Calculated properties

Formula & Space group & System & Functional & Remark & Specific surface energy [J m-2] \\
\hline
Ge1 O4 Ti1 & #88 & (001) slab, 7.7 Å film & PBEsol & doubtful: the cells may differ in a second way, such as a distortion that only some of them made, so their differences needn't come from the stated change & 0.55 \\
La1 Si1 Y1 & #139 & (100) slab, 8.9 Å film & PBEsol & - & 1.00 \\
Al3 Ni2 Pt1 & #65 & (010) slab, 18.5 Å film & PET-OMat-S (machine-learned potential) & - & 1.54 \\
Cu2 Ni1 & #71 & (110) slab, 10.2 Å film & PBEsol & - & 1.84 \\